First-principles data

RPA@r2SCAN run on orthorhombic GaAlMgO4 in #74 finished: energy of mixing ΔE_mix (reference states: MgAl2O4 and MgGa2O4, both in space group Fd-3m) = 7.944 meV per atom